With r²SCAN molecular dynamics, we obtain for the recoil ejection of N from the surface of free monolayer of h-BN (kick 50° from the outward normal at a random open azimuth to the N atom, which has 3 N-B bonds to the surface and is outermost, 4.06 nm² cell at 0 K, one trajectory after a recoil of 21.58 eV) an atomic-sphere-projected spin magnetic moment of the nitrogen at 5.01 fs into the trajectory of 0.00 μB, an atomic-sphere-projected spin magnetic moment of the nitrogen at 9.82 fs into the trajectory of 0.31 μB, an atomic-sphere-projected spin magnetic moment of the nitrogen at 14.78 fs into the trajectory of 0.94 μB, an atomic-sphere-projected spin magnetic moment of the nitrogen at 20.58 fs into the trajectory of 1.09 μB, an atomic-sphere-projected spin magnetic moment of the nitrogen at 27.78 fs into the trajectory of 1.32 μB and an atomic-sphere-projected spin magnetic moment of the nitrogen at 37.45 fs into the trajectory of 1.62 μB.